Computed values

Task: estimate the r2SCAN meta-GGA result for MgMn2SbO6 (space group P1).
Answer: volume per atom 11 Å³ per atom

Task: estimate the r2SCAN+rVV10 result for tetragonal magnesium manganese telluride MgMn₃Te₄ (space group P4̄m2).
Answer: volume per atom 31 Å³ per atom

Task: estimate the HSE06 hybrid DFT result for double perovskite Sr₂CdWO₆ (space group P2₁/c).
Answer: calculated smallest valence-to-conduction band separation at the same k-point 4.75 eV

Task: estimate the r2SCAN meta-GGA result for Rb2LiTlF6 (space group Fm-3m).
Answer: bulk modulus K 46 GPa

Task: estimate the DFT (PBE) result for brezinaite (Cr₃S₄) (space group C2/m).
Answer: ρ_calc 4.22 g/cm3, decomposition energy (negative if stable) -11 meV per atom, cohesive energy (E_coh) 4.22 eV per atom and density of states at the Fermi energy 0.24 per eV per atom
As measured, it has a density of 4.158 g/cm³ (x-ray).

Q: What does r2SCAN meta-GGA give for rhombohedral zirconium boride ZrB₃ (space group R3̄m)?
A: The volume per atom is 11 Å³ per atom.

Q: What does r2SCAN+rVV10 give for hexagonal CeOBr₂ (space group P6₃/mmc)?
A: The E_f is -2.5 eV per atom.

Q: What does r2SCAN+rVV10 give for hexagonal BaTi(BO₃)₂ (space group P6₃/m) (NSP calculation)?
A: The ρ_calc is 4.21 g/cm3 and the cohesive energy (E_coh) is 6.78 eV per atom.